DFT results

η-Ti3Cu3O, Se on the O site, 1 in every 4 substituted / PBEsol / D(E) averaged from about 0.4 eV below to about 0.4 eV above EF 0.918 states/eV per atom
TiHf5Zr3 (P-62m) / r²SCAN+rVV10 / D(E) averaged from about 0.4 eV below to about 0.4 eV above EF 0.891 states/eV per atom / energy of mixing ΔE_mix (reference states: TiZr8 and TiHf8, both in space group P6/mmm) -13.36 meV per atom
ZrPd7As2 (Fmmm, no. 69) / r2SCAN / D(E) averaged from about 0.4 eV below to about 0.4 eV above EF 0.409 states/eV per atom
Y3Si4 (Cmcm), Ga substituting for Si (next to 3 Si and 6 Y), 12.5% Ga / HSE06 / D(E) averaged from about 0.4 eV below to about 0.4 eV above EF 0.355 states/eV per atom
PtGe2 (Pnnm), Ag substituting for Pt, 1 in 8 / PBEsol / D(E) averaged from about 0.4 eV below to about 0.4 eV above EF 0.341 states/eV per atom
Ba5Ag3 (P63/mcm) / AM05 / D(E) averaged from about 0.4 eV below to about 0.4 eV above EF 0.877 states/eV per atom
Fe2PtNiN (P4/mmm, no. 123) / r²SCAN+rVV10 / D(E) averaged from about 0.4 eV below to about 0.4 eV above EF 0.583 states/eV per atom / spin polarization P close to the Fermi level -65.73 % / maximum spin magnetic moment on a single atom 2.890 Bohr magnetons
VTaC2 (C2/m, no. 12) / r2SCAN / D(E) averaged from about 0.4 eV below to about 0.4 eV above EF 0.433 states/eV per atom
CaY2Au3 (P4/mmm), Pt substituting for Au (14-fold site), 1 in 12 / MS-PBEl / D(E) averaged from about 0.4 eV below to about 0.4 eV above EF 0.554 states/eV per atom
MnFePt2Ni4 (C2/m, no. 12), Al on the Fe site, 1 in every 4 substituted / r2SCAN / D(E) averaged from about 0.4 eV below to about 0.4 eV above EF 0.844 states/eV per atom / spin polarization P close to the Fermi level -53.57 % / total spin moment ms of the cell 37.78 Bohr magnetons / maximum spin magnetic moment on a single atom 3.681 Bohr magnetons
SrAuAs (P-6m2, no. 187) / PBEsol / D(E) averaged from about 0.4 eV below to about 0.4 eV above EF 0.177 states/eV per atom
Zr3Ni (Cmcm, no. 63), Cu on the Ni site, 1 in every 6 substituted / r2SCAN / D(E) averaged from about 0.4 eV below to about 0.4 eV above EF 1.047 states/eV per atom
TaMo3SSe7 (P3m1, no. 156), neutral Mo-site vacancy (site 2 of 3), 36 atoms per supercell / rev-vdW-DF2 / D(E) averaged from about 0.4 eV below to about 0.4 eV above EF 0.468 states/eV per atom
Cr2Hf2C3 (R3m, no. 160), Sc on the Hf site (3-fold site), 12.5% Sc doping / r2SCAN / D(E) averaged from about 0.4 eV below to about 0.4 eV above EF 0.243 states/eV per atom / spin polarization P close to the Fermi level 14.14 % / total spin moment ms of the cell 17.13 Bohr magnetons / maximum spin magnetic moment on a single atom 2.362 Bohr magnetons
TiMo3S5Se3 (Cm), Sb substituting for Mo (site 3 of 3), 1 in 6 / HSE06+D3(BJ) / D(E) averaged from about 0.4 eV below to about 0.4 eV above EF 0.187 states/eV per atom
Ti2Si (I4/mcm) / LDA / D(E) averaged from about 0.4 eV below to about 0.4 eV above EF 0.699 states/eV per atom
HfSiTe (P4/nmm) / PBEsol / D(E) averaged from about 0.4 eV below to about 0.4 eV above EF 0.206 states/eV per atom
MgPt5As (P4/mmm), Ag substituting for Mg, 1 in 4 / OFR2 / D(E) averaged from about 0.4 eV below to about 0.4 eV above EF 0.520 states/eV per atom
TaPtSe2Te2 (P-3m1, no. 164), Bi on the Se site, 1 in every 8 substituted / r²SCAN+rVV10 / D(E) averaged from about 0.4 eV below to about 0.4 eV above EF 0.393 states/eV per atom
IrRh2Al3 (P4/mmm, no. 123), neutral Ir-site vacancy, 24 atoms per supercell / LDA (VWN) / D(E) averaged from about 0.4 eV below to about 0.4 eV above EF 0.310 states/eV per atom
Ca2MgGa3Al4 (P-4m2, no. 115), neutral Mg antisite on the Ca site, 30 atoms per supercell / MS0 / D(E) averaged from about 0.4 eV below to about 0.4 eV above EF 0.279 states/eV per atom
Nb6WIr (Amm2, no. 38) / r²SCAN+SOC / D(E) averaged from about 0.4 eV below to about 0.4 eV above EF 0.650 states/eV per atom
WTiMo2S8 (Pmm2, no. 25), Sc on the Mo site (site 2 of 2), 1 in every 4 substituted / GFN1-xTB (tight binding) (remark: doubtful: it relaxed to a cell whose proportions differ from the given one's by over 8%) / D(E) averaged from about 0.4 eV below to about 0.4 eV above EF 0.463 states/eV per atom
W4IrCuAl10 (P4/mmm, no. 123), neutral Cu antisite on the W site (site 2 of 3), 32 atoms per supercell / r2SCAN / D(E) averaged from about 0.4 eV below to about 0.4 eV above EF 0.295 states/eV per atom
MgY2Ag (Fm-3m) / rVV10 / D(E) averaged from about 0.4 eV below to about 0.4 eV above EF 1.093 states/eV per atom
2H-TaSe2, Sc on the Ta site, 1 in every 8 substituted / HSE06+D3(BJ) (remark: doubtful: the cells may differ in a second way, such as a distortion that only some of them made, so their differences needn't come from the stated change) / D(E) averaged from about 0.4 eV below to about 0.4 eV above EF 0.289 states/eV per atom
Ti2CrIr (P4/mmm, no. 123) / PBEsol / D(E) averaged from about 0.4 eV below to about 0.4 eV above EF 0.827 states/eV per atom / VRH shear modulus G 102.1 GPa / E_VRH 265.3 GPa / elastic stiffness constant C11 343.3 GPa / elastic stiffness constant C12 164.0 GPa / elastic stiffness constant C13 146.1 GPa
Zr6CoSi2 (P31m, no. 157), neutral Si-site vacancy, 27 atoms per supercell / r2SCAN / D(E) averaged from about 0.4 eV below to about 0.4 eV above EF 1.034 states/eV per atom
CaCu2Sb2O4Se2 (P-1), As substituting for Se, 1 in 8 / LDA / D(E) averaged from about 0.4 eV below to about 0.4 eV above EF 0.358 states/eV per atom
Hf3Zr3TiN8 (R-3m, no. 166) / r²SCAN+SOC / D(E) averaged from about 0.4 eV below to about 0.4 eV above EF 0.234 states/eV per atom
Pd3CuO6 (R3), neutral Cu vacancy, 40-atom cell / LDA / D(E) averaged from about 0.4 eV below to about 0.4 eV above EF 0.488 states/eV per atom
KV5S8 (C2/m, no. 12) / vdW-DF-cx / D(E) averaged from about 0.4 eV below to about 0.4 eV above EF 0.605 states/eV per atom / spin polarization P close to the Fermi level 3.99 % / maximum spin magnetic moment on a single atom 0.425 Bohr magnetons